Calculated properties

[DFT (r2SCAN)] NbRh₄Zn₃ (space group P4/mmm, tetragonal): Nb 4d PDOS at E_F (states/eV/Nb atom) = 0.31, Rh 4d PDOS at E_F (states/eV/Rh atom) = 0.30, Zn 3d PDOS at E_F (states/eV/Zn atom) = 0.008
[DFT (r2SCAN)] Ba3Au4Al2 (space group C2/m): spectral extent of optical hyperbolicity = 0.00 eV, avg. Im ε_inter for λ from 800 to 2500 nm = 36
[r2SCAN+rVV10] C₄H₁₀Cl₄HfSe₂ (space group P2₁, monoclinic): occupation n_5d per Hf atom = 2.5, occupation n_2p per C atom = 3.4, occupation n_1s per H atom = 0.7, occupied H 1s band centre relative to the VBM = -5.21 eV, occupation n_4p per Se atom = 4.0, occupation n_3p per Cl atom = 5.4
[DFT (r2SCAN)] PdCu₃Zn₄ (space group I4/mmm, tetragonal): ω_p = 7.61 eV, Fermi-surface rms average of v_F = 10.7 ×10⁵ m/s, ρ·λ = 9.35 ×10⁻¹⁶ Ω m², ħω_p,min = 6.45 eV, max. plasma freq. = 8.13 eV, product of bulk resistivity and mean free path (ρ_0λ) along the optimal axis = 8.17 ×10⁻¹⁶ Ω m²